DFT results

r²SCAN predicts that fcc Cu asymmetric Σ75 grain boundary (3 $\bar{4}$ 0)/(2 $\bar{1}$1 10) (52.2°) with interstitial F (number 1 of 62 candidate sites, most stable first, ranked by a machine-learned force field, solute areal density 1.04 nm⁻²) (remark: not checked against measurements) has an E$_{seg}$ relative to the most stable site in bulk Cu (negative if bound) of -1.32 eV.